| crystal | system | theory | remark | mean length of the S-Hf bonds to the surface [Å] | mean Bader charge of a molecule's largest adsorbed fragment [e] | change in the cell's dipole moment from the uninhibited surface (positive if its positive end points outward) [e Å] |
|---|---|---|---|---|---|---|
| OH-terminated amorphous HfO$_{2}$ (6.7 OH nm⁻²) | inhibitor layer of butanethiol (bound by BuSH + OH* → C4H9S* + H2O), 1.19 nm² periodic slab, molecular surface concentration 0.8 nm⁻² | r2SCAN+rVV10 | one patch of a glass that a learned potential made | 2.56 | -0.64 | -0.19 |